Calculated properties

crystal, symmetry, theory, interband imaginary permittivity ε″ at 3 eV, interband imaginary permittivity ε″ at 5 eV
tetragonal Mg3AgSn2 intermetallic, "P4/mmm, tetragonal", r2SCAN, 7.9, 1.8